First-principles data

Crystal & Symmetry & Theory & Result \\
\hline
MnNiSi2 & Cm & r2SCAN meta-GGA & quadrupole coupling size (Ni) 7.90 MHz; highest NQR line (Ni) 3.95 MHz \\
Pt2Cu3 & R-3m & r2SCAN meta-GGA & mean interband ε2 from 800 to 2500 nm 45 \\